Within r²SCAN+rVV10, SnSe on GaS is found to have a binding energy of 16.6 meV/Å², a spacing of 3.37 Å and an interface dipole of 0.0574 eV. a BiOBr/SnS2 heterobilayer was studied in r²SCAN+rVV10, where its binding energy equals 11.6 meV/Å², its spacing equals 3.41 Å and its interface dipole equals -0.0541 eV. Mo0.75W0.25S2 on HfS2 was studied in r²SCAN+rVV10, where its binding energy equals 15.9 meV/Å², its spacing equals 3.32 Å and its interface dipole equals -0.0271 eV. Within r²SCAN+rVV10, a Bi2Te2S/ZrNCl heterobilayer is found to have a binding energy of 12.4 meV/Å², a spacing of 3.56 Å and an interface dipole of 0.0739 eV. BiClTe on antimonene was studied in r²SCAN+rVV10, where its binding energy equals 11.5 meV/Å², its spacing equals 3.75 Å and its interface dipole equals -0.00546 eV. Within r²SCAN+rVV10, BN on SnSe is found to have a binding energy of 16.3 meV/Å², a spacing of 3.50 Å and an interface dipole of -0.249 eV. Within r²SCAN+rVV10, a MoSeS/WSe2 heterobilayer is found to have a binding energy of 17.6 meV/Å², a spacing of 3.47 Å and an interface dipole of 0.0895 eV. Within r²SCAN+rVV10, a CaI2/PtSTe heterobilayer is found to have a binding energy of 10.1 meV/Å², a spacing of 3.89 Å and an interface dipole of -0.0887 eV. a CF/PdS2 heterobilayer was studied in r²SCAN+rVV10, where its binding energy equals 12.9 meV/Å², its spacing equals 2.92 Å and its interface dipole equals -0.0511 eV. Mo0.5W0.5S2 on BiBrTe was studied in r²SCAN+rVV10, where its binding energy equals 14.2 meV/Å², its spacing equals 3.55 Å and its interface dipole equals 0.0475 eV. an In2Se3-tet/PbBi2Te4 heterobilayer was studied in r²SCAN+rVV10, where its binding energy equals 12.6 meV/Å², its spacing equals 3.58 Å and its interface dipole equals 3.8e-05 eV. a WTe2/PbI2 heterobilayer was studied in r²SCAN+rVV10, where its binding energy equals 11.7 meV/Å², its spacing equals 3.87 Å and its interface dipole equals 0.0174 eV. an In2Se3-tet/HgI2 heterobilayer was studied in r²SCAN+rVV10, where its binding energy equals 9.12 meV/Å², its spacing equals 3.64 Å and its interface dipole equals -0.0177 eV. a ZrSSe/Mo0.5W0.5Se2 heterobilayer was studied in r²SCAN+rVV10, where its binding energy equals 15.7 meV/Å², its spacing equals 3.49 Å and its interface dipole equals 0.0988 eV. Within r²SCAN+rVV10, an InOCl/MoO3 heterobilayer is found to have a binding energy of 6.69 meV/Å², a spacing of 2.96 Å and an interface dipole of -0.0112 eV. Within r²SCAN+rVV10, a MoS2/ZrS2 heterobilayer is found to have a binding energy of 15.6 meV/Å², a spacing of 3.32 Å and an interface dipole of -0.0259 eV.